HSE predicts that tetragonal TiMg7O9 (I4/mcm) has a V/N of 9.8 Å³/atom.
r²SCAN predicts that the (221) surface of LaNi4Ru (Cmmm) has an electron work function of 3.68 eV.
r2SCANh predicts that Li18Hf8TiN18 (P-3m1) has a calculated band gap of 2.61 eV.
r²SCAN predicts that orthorhombic Ir12Sr4NaB12 (F222) has a V/N of 15.4 Å³/atom.
In the lab, Bi2O3 (α (bismite), P21/c) shows a density of 9.37 g/cm³ (calculated from unit cell, X-ray density). In the lab, Bi2O3 (β, tetragonal, P-421c) shows a band gap of 2.58 eV. HSE gives cubic Bi2O3 (Pa-3) a calculated direct band gap of 4.02 eV, a density ρ of 8.23 g/cm3 and a formation energy ΔE_cp relative to the most competing phases of 21 meV per atom.
r2SCAN+rVV10 predicts that the rhombohedral Sb7Te (10-17) surface (R-3m) has an electron work function of 4.35 eV.
r²SCAN gives trigonal InNbTaC (P-3m1) a formation energy from the elements of -0.44 eV atom⁻¹.
r²SCAN gives cubic Mg2GeS4 (Fd-3m) a density ρ of 3.03 g/cm3 and an atomization energy per atom of 3.79 eV atom⁻¹.
r²SCAN gives hexagonal Rh15Ni48Y (P-6m2) a magnetization M of 0.81 μB/atom.
r2SCAN+D4 gives the 3R-NbS2 (0001) surface (R3m) a surface formation energy of 0.15 J m⁻².
r²SCAN predicts that alpha-Dy2S3 has a shear modulus of 42 GPa and a Young modulus of 108 GPa.
r²SCAN gives tetragonal MgBaGe (P4/nmm) a formation energy ΔE_cp relative to the most competing phases of -102 meV per atom and a N(E_F) of 0.08 per eV per atom.
r²SCAN gives the triclinic PdNi7Si8 (0 1 -1) surface (P-1) (non-spin-polarized) a surface formation energy of 1.79 J m⁻².
r²SCAN gives the (01-15) surface of WO3 (R3c) (remark: perhaps lowered by a distortion) a surface formation energy of 0.69 J m⁻².
r²SCAN predicts that Ag4Mg8Al3CrTe16 (P-4m2) (remark: the magnetic order is undecided) has a magnetization M of 0.09 μB/atom.
r²SCAN predicts that orthorhombic Ga6Fe6Hf (Immm) (elements: metals) has a formation energy of the most stable exchange antisite pair of 0.85 eV.